formula & symmetry & system & theory & density of states within about 0.4 eV of the Fermi level [states/eV per atom] \\
\hline
ordered W0.5Mo0.5SeTe & Pm & -2% strain applied along the [100] axis & LDA & 0.291 \\